Simulation summary

crystal	space group	system	functional	result
WPd2Pt	#139	ε_biax = +3% in the (001) plane	r²SCAN	a-axis lattice constant 3.954 Å; c-axis lattice parameter 7.865 Å; calculated density 15.98 g/cm³; average distance from each atom to its closest neighbor 2.788 Å; shortest Pt–neighbor distance in the first coordination shell 2.788 Å; maximum distance from Pt to its first-shell neighbors 2.796 Å
LiSr2AuO4	#123	-	HSE	a-axis lattice constant 5.708 Å; c-axis lattice parameter 3.424 Å; calculated density 6.595 g/cm³; average distance from each atom to its closest neighbor 2.168 Å; shortest Li–neighbor distance in the first coordination shell 2.033 Å; maximum distance from Li to its first-shell neighbors 2.033 Å